We ran DFT-r2SCAN on the (10-10) surface plane of BiAlTeO<sub>6</sub> (space group P-31c) and found that its surface energy per unit area is 1.0 J/m².
When the (11-2) surface plane of MnBeB<sub>3</sub> (space group Cm) (spin-paired calculation) is calculated with DFT-r2SCAN, the surface energy per unit area is 2.8 J/m².
We ran DFT-r2SCAN on the (01-13) surface plane of YHfN<sub>2</sub>Cl (space group P3m1) and found that its surface energy per unit area is 0.7 J/m².
We ran DFT-PBEsol on the (0001) surface of Nb2In7N (space group R-3m) and found that its surface energy per unit area is 0.4 J/m².
When the (110) surface of HfSn3O8 (space group Cmmm) is calculated with DFT-r2SCAN, the surface energy per unit area is 1.5 J/m².
We ran DFT-r2SCAN on the (010) surface of ScNbO4 (space group P21) and found that its surface energy per unit area is 1.1 J/m².
When the (114) surface plane of PdCu<sub>3</sub>Be<sub>4</sub> (space group I4/mmm) is calculated with DFT-r2SCAN, the surface energy per unit area is 1.9 J/m².
We ran DFT-r2SCAN on the (11-21) surface plane of Nd<sub>2</sub>Cu<sub>3</sub>Zn<sub>3</sub>Ge<sub>3</sub> (space group P-62m) and found that its surface energy per unit area is 1.1 J/m².
We ran DFT-r2SCAN on the (311) surface of Ba2InTaO6 (space group Fm-3m) and found that its surface energy per unit area is 1.3 J/m².
When the (110) surface plane of Ir<sub>6</sub>Zn<sub>2</sub>B (space group Fm-3m) is calculated with DFT-r2SCAN, the surface energy per unit area is 2.1 J/m².
When the (100) surface plane of HgCdTe<sub>2</sub> (space group F-43m) is calculated with r2SCAN+rVV10, the surface energy per unit area is 0.3 J/m².
When the (0001) surface plane of Y<sub>2</sub>Th<sub>2</sub>N<sub>3</sub> (space group R-3m) is calculated with DFT-r2SCAN, the surface energy per unit area is 1.1 J/m².